Simulation summary

crystal & space group & theory & total magnetic moment per atom [μB per atom] \\
\hline
OsBe2 & P63/mmc & DFT-PBE & 0.00 \\